Compound  Space group  Functional  Remark  Formation energy from the elements [eV per atom]
Ge₂Si  Imma, orthorhombic  revPBE  doubtful: it includes the strain energy of another functional's geometry  0.04
TiAl2  Cmmm  PBE  -  -0.43
strontium zirconium ruthenium oxide (Sr₂ZrRuO₆)  I4/m, tetragonal  MACE-MPA-0 (machine-learned potential)  -  -2.66
ordered Ba₀.₅Sr₀.₅F₂  P4/nmm, tetragonal  PET-MAD-S 1.6 (machine-learned potential)  -  -4.24
ordered InAs₀.₆Sb₀.₄  R3m, rhombohedral  MACE-MPA-0+D3(BJ) (machine-learned potential)  -  -0.10
Mg₆SiGe₂  Immm, orthorhombic  PBE  doubtful: it includes the strain energy of another functional's geometry  -0.22
LiSc intermetallic  P4/mmm, tetragonal  PBEsol  -  0.26
Sn₂Si₆C₇Ge  P3m1, trigonal  LDA  doubtful: it includes the strain energy of another functional's geometry  0.29
ordered SiAs₀.₅P₀.₅  Cm, monoclinic  PBE+D4  doubtful: it includes the strain energy of another functional's geometry  -0.10
yttrium scandium indium nitride (YScInN₃)  P3m1, trigonal  PET-OMAD-S+D3(BJ) (machine-learned potential)  -  -1.37
PdNiZn₂ intermetallic  Pmmm, orthorhombic  r2SCAN  doubtful: it includes the strain energy of another functional's geometry  -0.39
Ga₃SbS₄  I4/mmm, tetragonal  LDA  doubtful: it includes the strain energy of another functional's geometry  -0.42
Hf2SnS6  C2/m  r²SCAN+rVV10  doubtful: it includes the strain energy of another functional's geometry  -1.42
Al₃InAsSb₃  R3m, rhombohedral  PBEsol+D3(BJ)  doubtful: it includes the strain energy of another functional's geometry  -0.06
AgPS₃  C2/m, monoclinic  PET-MAD-S 1.6 (machine-learned potential)  -  -0.27
indium gallium arsenide (InGa₂As₃)  P3m1, trigonal  PET-MAD-S 1.6 (machine-learned potential)  -  -0.40